a-InGaZnO4, reaction Zn-O + H2S → Zn-SH + H-O of one molecule with one Zn-O bond, at one 1.92 Å bond picked as typical, with the attacked Zn bonded to 4 O, and the leaving O to 1 Ga, 1 Zn and 1 In at angles of 110° and 113° to the bond, at the transition state by r2SCAN+rVV10 (remark: a learned potential made the glass; other bonds change too) → imaginary frequency ν‡ with the rest of the glass network frozen 668 cm⁻¹, leaving-group distance d(Zn–O_lg) at the attacked Zn 2.16 Å, Zn–S_mol distance at the attacked Zn 2.26 Å, distance d(S–H) between the molecule's S and the H being transferred 1.44 Å, internuclear distance r from the migrating H to the leaving-group O 1.54 Å
a-Si2N2O, reaction Si-N + CH3OH → Si-OCH3 + H-N of one molecule with one Si-N bond, at one 1.72 Å bond picked for a low transition state, with the attacked Si bonded to 1 O and 3 N, and the leaving N to 3 Si at angles of 87° and 122° to the bond, at the transition state by r2SCAN+rVV10 (remark: a learned potential made the glass; the attacked bond doesn't fully break) → imaginary frequency ν‡ with the rest of the glass network frozen 1025 cm⁻¹, leaving-group distance d(Si–N_lg) at the attacked Si 1.83 Å, Si–O_mol distance at the attacked Si 1.89 Å, distance d(O–H) between the molecule's O and the H being transferred 1.24 Å, internuclear distance r from the migrating H to the leaving-group N 1.25 Å
amorphous As2Se3, reaction As-Se + NH3 → As-NH2 + H-Se of one molecule with one As-Se bond, at one 2.41 Å bond picked as typical, with the attacked As bonded to 3 Se, and the leaving Se to 2 As at an angle of 94° to the bond, at the transition state by r2SCAN+rVV10 (remark: a learned potential made the glass; a higher saddle may lie on the way) → imaginary frequency ν‡ with the rest of the glass network frozen 115 cm⁻¹, leaving-group distance d(As–Se_lg) at the attacked As 3.52 Å, As–N_mol distance at the attacked As 1.87 Å, distance d(N–H) between the molecule's N and the H being transferred 2.01 Å, internuclear distance r from the migrating H to the leaving-group Se 1.50 Å
H-free a-SiO_xC_y with 9 at.% C (cell composition Si42C10O64), reaction Si-O + CH3OH → Si-OCH3 + H-O of one molecule with one Si-O bond, at the saddle point for breaking one 1.67 Å bond between the attacked Si (bonded to 4 O) and the leaving O (bonded to 2 Si, bond angle 158°), selected for its low transition state by r2SCAN+rVV10 (remark: the glass is a bond-switching model) → imaginary frequency ν‡ with the rest of the glass network frozen 99 cm⁻¹, leaving-group distance d(Si–O_lg) at the attacked Si 2.15 Å, Si–O_mol distance at the attacked Si 1.77 Å, distance d(O–H) between the molecule's O and the H being transferred 1.03 Å, internuclear distance r from the migrating H to the leaving-group O 1.50 Å
amorphous Y2O3, reaction Y-O + NH3 → Y-NH2 + H-O of one molecule with one Y-O bond, at one 2.19 Å bond picked for a low transition state, with the attacked Y bonded to 6 O, and the leaving O to 3 Y at angles of 113° and 124° to the bond, at the transition state by r2SCAN+rVV10 (remark: a learned potential made the glass; other bonds change too; the attacked bond doesn't fully break) → imaginary frequency ν‡ with the rest of the glass network frozen 422 cm⁻¹, leaving-group distance d(Y–O_lg) at the attacked Y 2.34 Å, Y–N_mol distance at the attacked Y 2.70 Å, distance d(N–H) between the molecule's N and the H being transferred 1.37 Å, internuclear distance r from the migrating H to the leaving-group O 1.14 Å
amorphous Hf2Si2O5N2, reaction Hf-O + H2 → Hf-H + H-O of one molecule with one Hf-O bond, at one 2.11 Å bond picked as typical, with the attacked Hf bonded to 4 O and 2 N, and the leaving O to 1 Si and 2 Hf at angles of 97° and 100° to the bond, at the transition state by r2SCAN+rVV10 (remark: a learned potential made the glass; other bonds change too) → imaginary frequency ν‡ with the rest of the glass network frozen 97 cm⁻¹, leaving-group distance d(Hf–O_lg) at the attacked Hf 2.93 Å, interatomic distance from the attacked Hf center to the attacking H of the reacting molecule 2.04 Å, attacking hydrogen–transferred hydrogen separation 1.21 Å, internuclear distance r from the migrating H to the leaving-group O 1.07 Å
borosilicate glass with four B to 15 Si (modelled as Si30B8O72), reaction B-O + H2 → B-H + H-O of one molecule with one B-O bond, at one 1.37 Å bond picked as typical, with the attacked B bonded to 3 O, and the leaving O to 1 B and 1 Si at an angle of 118° to the bond, at the transition state by r2SCAN+rVV10 (remark: the glass is a bond-switching model; the attacked bond doesn't fully break) → imaginary frequency ν‡ with the rest of the glass network frozen 1383 cm⁻¹, leaving-group distance d(B–O_lg) at the attacked B 1.58 Å, interatomic distance from the attacked B center to the attacking H of the reacting molecule 1.28 Å, attacking hydrogen–transferred hydrogen separation 1.10 Å, internuclear distance r from the migrating H to the leaving-group O 1.19 Å
amorphous Zn2SiO4, reaction Zn-O + CH3OH → Zn-OCH3 + H-O of one molecule with one Zn-O bond, at one 2.05 Å bond picked for a low transition state and for a low product, with the attacked Zn bonded to 4 O, and the leaving O to 1 Si and 2 Zn at angles of 121° and 122° to the bond, at the transition state by r2SCAN+rVV10 (remark: a learned potential made the glass; other bonds change too) → imaginary frequency ν‡ with the rest of the glass network frozen 105 cm⁻¹, leaving-group distance d(Zn–O_lg) at the attacked Zn 3.35 Å, Zn–O_mol distance at the attacked Zn 3.07 Å, distance d(O–H) between the molecule's O and the H being transferred 1.25 Å, internuclear distance r from the migrating H to the leaving-group O 1.18 Å
a-LaAlO3, reaction Al-O + H2 → Al-H + H-O of one molecule with one Al-O bond, at one 1.78 Å bond picked for a low transition state, with the attacked Al bonded to 4 O, and the leaving O to 3 Al and 1 La at angles of 91°, 92° and 175° to the bond, at the transition state by r2SCAN+rVV10 (remark: a learned potential made the glass; the attacked bond doesn't fully break) → imaginary frequency ν‡ with the rest of the glass network frozen 907 cm⁻¹, leaving-group distance d(Al–O_lg) at the attacked Al 1.97 Å, interatomic distance from the attacked Al center to the attacking H of the reacting molecule 1.81 Å, attacking hydrogen–transferred hydrogen separation 1.03 Å, internuclear distance r from the migrating H to the leaving-group O 1.24 Å
a-SiOₓ (x = 1.75, Si40O70 model), reaction Si-O + H2 → Si-H + H-O of one molecule with one Si-O bond, at the saddle point, site: 1.63 Å Si–O bond selected for low product energy, Si coordinated by 4 O, leaving O by 2 Si, angle to the bond 139° by r2SCAN+rVV10 (remark: the glass is a bond-switching model) → imaginary frequency ν‡ with the rest of the glass network frozen 1084 cm⁻¹, leaving-group distance d(Si–O_lg) at the attacked Si 1.93 Å, interatomic distance from the attacked Si center to the attacking H of the reacting molecule 1.66 Å, attacking hydrogen–transferred hydrogen separation 1.05 Å, internuclear distance r from the migrating H to the leaving-group O 1.19 Å
non-crystalline SiCN hydrogenated to 21 at.% H (cell formula Si46N32C26H28), reaction Si-H + H2 → Si-H + H2 of one molecule with one Si-H bond, at one 1.49 Å bond picked as typical, with the attacked Si bonded to 1 H, 1 N and 2 C, and the leaving H to 1 Si, at the transition state by r2SCAN+rVV10 (remark: the glass is a bond-switching model; other bonds change too) → imaginary frequency ν‡ with the rest of the glass network frozen 1435 cm⁻¹, leaving-group distance d(Si–H_lg) at the attacked Si 1.74 Å, interatomic distance from the attacked Si center to the attacking H of the reacting molecule 1.67 Å, attacking hydrogen–transferred hydrogen separation 1.11 Å, distance of the transferred hydrogen atom from the leaving hydrogen atom 1.03 Å
a-GeSe2, reaction Se-Se + H2S → Se-SH + H-Se of one molecule with one Se-Se bond, at one 2.34 Å bond picked for a low transition state and for a low product, with the attacked Se bonded to 1 Se and 1 Ge, and the leaving Se to 1 Se and 1 Ge at an angle of 101° to the bond, at the transition state by r2SCAN+rVV10 (remark: a learned potential made the glass; other bonds change too; a higher saddle may lie on the way) → imaginary frequency ν‡ with the rest of the glass network frozen 27 cm⁻¹, internuclear distance r(Se–Se), attacked atom to leaving atom 3.40 Å, Se–S_mol distance at the attacked Se 2.22 Å, distance d(S–H) between the molecule's S and the H being transferred 1.36 Å, internuclear distance r from the migrating H to the leaving-group Se 4.88 Å
amorphous carbon hydrogenated to 36 at.% H (model composition C96H54), reaction C=C + HBr → C(Br)-CH of one molecule with one C=C bond, at one 1.37 Å bond picked for a low product, with the attacked C bonded to 1 H and 2 C, and the double bond's other C to 3 C at angles of 108° and 127° to the bond, at the transition state by r2SCAN+rVV10 (remark: the glass is a bond-switching model; the highest of 2 saddles) → imaginary frequency ν‡ with the rest of the glass network frozen 160 cm⁻¹, distance from the attacked C to the double bond's other C 1.50 Å, C–Br_mol distance at the attacked C 2.53 Å, distance d(Br–H) between the molecule's Br and the H being transferred 2.65 Å, distance from the double bond's other C to the transferred H 1.14 Å